Computed values

[HSE06 hybrid DFT] CdHg₄SeTe₄ (P1) (remark: doubtful: it includes the strain energy of another functional's geometry): E_mix (ref. Cd₅SeTe₄ and Hg₅SeTe₄, both I4̄) = 1.842 meV atom⁻¹